compound  case  theory  remark  result
amorphous Ge20Se64S16  -  DFT-r2SCAN  a learned potential made the glass  static dielectric constant 6.937
amorphous C-Si (17 at.% Si, balance C, density 2.318 g/cm³)  -  r2SCAN+rVV10  a learned potential made the glass; this method failed its lab check; its conductivities tend to be low  Allen–Feldman thermal conductivity κ<sub>AF</sub> at T = 100 K 0.420 W/m·K; Allen–Feldman thermal conductivity κ<sub>AF</sub> at T = 150 K 0.700 W/m·K; Allen–Feldman thermal conductivity κ<sub>AF</sub> at T = 200 K 0.934 W/m·K; Allen–Feldman thermal conductivity κ<sub>AF</sub> at T = 250 K 1.12 W/m·K; Allen–Feldman thermal conductivity κ<sub>AF</sub> at T = 400 K 1.48 W/m·K; Allen–Feldman thermal conductivity κ<sub>AF</sub> at T = 500 K 1.61 W/m·K
amorphous Sb-Te (40 at.% Te, balance Sb)  -  r2SCAN with HSE06's shift  a learned potential made the glass  refractive index at 1550 nm 5.549
amorphous O-Al (40 at.% Al, balance O)  Ba<sub>Al</sub> defect, average over sites  DFT-HSE06  this method failed its lab check; a learned potential made the glass; the carrier often lies away from the defect  (−/0) charge transition level above the VBM 1.23 eV; (−/0) charge transition level below the CBM 4.24 eV
amorphous aluminum silicon oxynitride (Al<sub>0.7</sub>Si<sub>0.3</sub>O<sub>0.842</sub>N<sub>0.538</sub>)  -  r2SCAN+rVV10  a learned potential made the glass  mean Z*_Al 2.77 e; mean Z*_N -2.25 e; mean Z*_O -1.96 e; mean Z*_Si 3.09 e
amorphous Ta<sub>0.61</sub>Al<sub>0.22</sub>Si<sub>0.17</sub>O<sub>2.19</sub>  -  r2SCAN with HSE06's shift  a learned potential made the glass  calculated Tauc gap 4.814 eV; refractive index at 633 nm 1.906
amorphous Ge<sub>0.32</sub>Se<sub>0.25</sub>Te<sub>0.24</sub>S<sub>0.19</sub>  -  r2SCAN+rVV10  a learned potential made the glass  specific heat capacity in the harmonic approximation at 500 K 0.305 kJ/(kg K); specific heat capacity in the harmonic approximation at 600 K 0.308 kJ/(kg K)
amorphous Co83P17  -  DFT-r2SCAN  a learned potential made the glass; this method failed its lab check  vibrational thermal conductivity κ<sub>vib</sub> (300 K) 0.91 W/m·K
amorphous Al<sub>0.4</sub>Si<sub>0.33</sub>Sc<sub>0.27</sub>O<sub>1.66</sub>  -  DFT-r2SCAN  a learned potential made the glass  E<sub>form</sub> -3.187 eV atom⁻¹
amorphous In<sub>0.47</sub>Zn<sub>0.27</sub>Zr<sub>0.16</sub>Ga<sub>0.1</sub>O<sub>1.45</sub>  -  r2SCAN+rVV10  a learned potential made the glass; this method failed its lab check; its conductivities tend to be low  Allen–Feldman thermal conductivity κ<sub>AF</sub> at T = 600 K 0.933 W/m·K
amorphous C-Si (19 at.% Si, balance C, density 2.140 g/cm³)  -  r2SCAN+rVV10  a learned potential made the glass  minimum thermal conductivity κ<sub>min</sub> at 300 K from the Cahill model 1.6 W/m·K; Cahill-Pohl minimum thermal conductivity at high temperature 2.4 W/m·K; longitudinal sound velocity v<sub>l</sub> 10.2 km s⁻¹; transverse speed of sound 6.03 km s⁻¹
amorphous Hf60La40 oxynitride with 13% N  -  DFT-r2SCAN  a learned potential made the glass  static dielectric constant 22.572
amorphous silicon zirconium lanthanum oxynitride (Si<sub>0.66</sub>Zr<sub>0.19</sub>La<sub>0.15</sub>O<sub>1.497</sub>N<sub>0.285</sub>)  -  r2SCAN+rVV10  a learned potential made the glass  dielectric constant (electronic part) 3.29; static dielectric constant 10.7
amorphous Al<sub>0.29</sub>Ti<sub>0.27</sub>Zr<sub>0.25</sub>Hf<sub>0.19</sub>O<sub>1.86</sub>  -  r2SCAN+rVV10  a learned potential made the glass; this method failed its lab check; its conductivities tend to be low  harmonic Allen-Feldman heat conductivity at 300 K 1.01 W/m·K; thermal diffusivity α at 300 K 0.396 mm²/s
amorphous Ti<sub>0.48</sub>Zr<sub>0.29</sub>Si<sub>0.23</sub>O<sub>x</sub>  -  r2SCAN+rVV10  a learned potential made the glass  mean Z*_O -2.32 e; mean Z*_Si 3.80 e; mean Z*_Ti 4.71 e; mean Z*_Zr 5.24 e
amorphous O-Sr-Ti (20 at.% Sr and 20 at.% Ti, balance O)  F<sub>i</sub> defect  DFT-HSE06  this method missed its lab check; a learned potential made the glass  standard deviation of the vertical 0 → -1 trap level above the valence band edge, taken over sites 0.22 eV
amorphous Sb16S84  -  r2SCAN+rVV10  a learned potential made the glass; its conductivities tend to be high  minimum thermal conductivity κ<sub>min</sub> at 300 K from the Cahill model 0.31 W/m·K; Cahill-Pohl minimum thermal conductivity at high temperature 0.32 W/m·K; longitudinal sound velocity v<sub>l</sub> 2.48 km s⁻¹; transverse speed of sound 1.33 km s⁻¹
amorphous Ti85Sc10Zr5 oxide  -  r2SCAN+rVV10  a learned potential made the glass  specific heat capacity in the harmonic approximation at 500 K 0.800 kJ/(kg K); specific heat capacity in the harmonic approximation at 600 K 0.830 kJ/(kg K)
amorphous Fe78B13Ta9  -  DFT-r2SCAN  a learned potential made the glass  volumetric mass density 8.74 g/cm3
amorphous Si46N33H21 at 2.543 g/cm³  -  r2SCAN+rVV10  a learned potential made the glass; this method failed its lab check; its conductivities tend to be low  Allen–Feldman thermal conductivity κ<sub>AF</sub> at T = 600 K 1.10 W/m·K
amorphous Ti<sub>0.5</sub>Zr<sub>0.32</sub>La<sub>0.18</sub>O<sub>1.91</sub>  -  r2SCAN+rVV10  a learned potential made the glass; this method failed its lab check; its conductivities tend to be low  Allen–Feldman thermal conductivity κ<sub>AF</sub> at T = 100 K 0.453 W/m·K; Allen–Feldman thermal conductivity κ<sub>AF</sub> at T = 150 K 0.653 W/m·K; Allen–Feldman thermal conductivity κ<sub>AF</sub> at T = 200 K 0.799 W/m·K; Allen–Feldman thermal conductivity κ<sub>AF</sub> at T = 250 K 0.904 W/m·K; Allen–Feldman thermal conductivity κ<sub>AF</sub> at T = 400 K 1.07 W/m·K; Allen–Feldman thermal conductivity κ<sub>AF</sub> at T = 500 K 1.12 W/m·K
amorphous Te-As-Ge (30 at.% As and 20 at.% Ge, balance Te)  -  r2SCAN+rVV10  a learned potential made the glass; this method failed its lab check; its conductivities tend to be low  Allen–Feldman thermal conductivity κ<sub>AF</sub> at T = 600 K 0.137 W/m·K
amorphous Si92Al8 oxynitride with 90% N  -  DFT-r2SCAN  a learned potential made the glass  static dielectric constant 8.521
amorphous Ga<sub>0.29</sub>In<sub>0.29</sub>Si<sub>0.29</sub>Zn<sub>0.13</sub>O<sub>1.58</sub>  -  r2SCAN+rVV10  a learned potential made the glass  specific heat capacity in the harmonic approximation at 500 K 0.580 kJ/(kg K); specific heat capacity in the harmonic approximation at 600 K 0.605 kJ/(kg K)
amorphous silicon magnesium titanium oxynitride (Si<sub>0.49</sub>Mg<sub>0.43</sub>Ti<sub>0.08</sub>O<sub>1.084</sub>N<sub>0.324</sub>)  -  DFT-HSE06  a learned potential made the glass  calculated E<sub>g</sub> including tail states 3.729 eV
amorphous hafnium zirconium magnesium strontium oxynitride (Hf<sub>0.46</sub>Zr<sub>0.34</sub>Mg<sub>0.12</sub>Sr<sub>0.08</sub>O<sub>1.643</sub>N<sub>0.105</sub>)  -  r2SCAN+rVV10  a learned potential made the glass; this method failed its lab check; its conductivities tend to be low  Allen–Feldman thermal conductivity κ<sub>AF</sub> at T = 100 K 0.419 W/m·K; Allen–Feldman thermal conductivity κ<sub>AF</sub> at T = 150 K 0.586 W/m·K; Allen–Feldman thermal conductivity κ<sub>AF</sub> at T = 200 K 0.708 W/m·K; Allen–Feldman thermal conductivity κ<sub>AF</sub> at T = 250 K 0.796 W/m·K; Allen–Feldman thermal conductivity κ<sub>AF</sub> at T = 400 K 0.932 W/m·K; Allen–Feldman thermal conductivity κ<sub>AF</sub> at T = 500 K 0.974 W/m·K
amorphous Si46N37H17 at 2.351 g/cm³  -  r2SCAN with HSE06's shift  a learned potential made the glass; this method failed a lab check: refractive index  refractive index at 633 nm 2.574
amorphous Ta<sub>0.52</sub>Al<sub>0.48</sub>O<sub>2.02</sub>  -  r2SCAN+rVV10  a learned potential made the glass  mean Z*_Al 3.11 e; mean Z*_O -2.17 e; mean Z*_Ta 5.50 e
a-Si0.22C0.4H0.38 (ρ = 1.772 g/cm³)  -  r2SCAN+rVV10  a learned potential made the glass  specific heat capacity in the harmonic approximation at 100 K 0.228 kJ/(kg K); specific heat capacity in the harmonic approximation at 150 K 0.413 kJ/(kg K); specific heat capacity in the harmonic approximation at 200 K 0.598 kJ/(kg K); specific heat capacity in the harmonic approximation at 250 K 0.774 kJ/(kg K); specific heat capacity in the harmonic approximation at 300 K 0.934 kJ/(kg K); specific heat capacity in the harmonic approximation at 400 K 1.19 kJ/(kg K)
amorphous Si<sub>0.82</sub>Al<sub>0.18</sub>O<sub>x</sub>  -  DFT-HSE06  a learned potential made the glass  calculated E<sub>g</sub> including tail states 6.315 eV
amorphous Al<sub>0.4</sub>Mg<sub>0.31</sub>Si<sub>0.29</sub>O<sub>1.49</sub>  -  r2SCAN+rVV10  a learned potential made the glass; this method failed its lab check; its conductivities tend to be low  Allen–Feldman thermal conductivity κ<sub>AF</sub> at T = 100 K 0.542 W/m·K; Allen–Feldman thermal conductivity κ<sub>AF</sub> at T = 150 K 0.810 W/m·K; Allen–Feldman thermal conductivity κ<sub>AF</sub> at T = 200 K 1.00 W/m·K; Allen–Feldman thermal conductivity κ<sub>AF</sub> at T = 250 K 1.14 W/m·K; Allen–Feldman thermal conductivity κ<sub>AF</sub> at T = 400 K 1.36 W/m·K; Allen–Feldman thermal conductivity κ<sub>AF</sub> at T = 500 K 1.43 W/m·K
amorphous Co<sub>0.73</sub>Nb<sub>0.14</sub>Fe<sub>0.13</sub>  -  DFT-r2SCAN  a learned potential made the glass  mass per unit volume 8.731 g/cm3; average coordination number 12.669; mean nearest-neighbour bond distance 2.589 Å; E<sub>form</sub> 0.080 eV atom⁻¹